Calculated properties

| formula | space group | method | elastic stiffness coefficient c44 [GPa] |
|---|---|---|---|
| MgZn2Te3 | P3m1 | MACE-MPA-0 (machine-learned potential) | 14.21 |